- C6NbSc3Ta2, (010) slab, ~14 Å slab cut parallel to {11-20} of the hexagonal parent structure, with Hf occupying the outermost Sc sites: hybrid DFT (HSE06) DOS within ~0.2 eV of EF 0.192 states/eV per atom